Calculated properties

When Sb_Te (next to 1 Pt and 2 V) in a sheet of PtV2Te6 (sublattice concentration 1/18) is calculated with TM (remark: doubtful), the net spin magnetisation per cell is 8.489 μ_B. We ran GGA-PBEsol on Fe_Zn (site 2 of 2) in MgCd2Zn2O5 [Cm] (sublattice concentration 1/6) (remark: doubtful: the moment doesn't fit the electron count, so bands are partly filled on this k-mesh) and found that its net spin magnetisation per cell is 4.815 μ_B and its largest atomic spin magnetic moment is 3.600 μ_B.